When the S_{O}-Vac_{O} associate in wurtzite zinc monoxide (P6_3mc) (net charge 0 e) is calculated with r2SCAN, the net atomic charge from Bader analysis for one Zn atom 1.2 Å from the center of the defect is 0.79 e, the net atomic charge from Bader analysis for one Zn atom 2.0 Å from the center of the defect is 1.09 e, the average partial charge from Bader analysis of 2 oxygen atoms 2.8 Å away from the defect center is -1.26 e, the average partial charge from Bader analysis of 2 zinc atoms 2.8 Å away from the defect center is 1.19 e, the average partial charge from Bader analysis of 2 zinc atoms 2.9 Å away from the defect center is 0.93 e and the average partial charge from Bader analysis of 2 oxygen atoms 3.5 Å away from the defect center is -1.27 e.
When F_{O} in InGaZnO4 (indium gallium zinc oxide) (P2/m) (Ga and Zn arranged in rows, +1 charge state, oxygen site surrounded by 1 Zn at 1.98 Å and 3 In at 2.15–2.17 Å) is calculated with r2SCAN, the net atomic charge from Bader analysis for one Zn atom 2.2 Å from the center of the defect is 1.34 e, the average partial charge from Bader analysis of 3 indium atoms 2.3 Å away from the defect center is 1.95 e, the average partial charge from Bader analysis of 3 oxygen atoms 2.8 Å away from the defect center is -1.28 e, the net atomic charge from Bader analysis for one O atom 2.9 Å from the center of the defect is -1.30 e, the average partial charge from Bader analysis of 2 oxygen atoms 3.0 Å away from the defect center is -1.30 e and the average partial charge from Bader analysis of 5 oxygen atoms 3.3 Å away from the defect center is -1.29 e.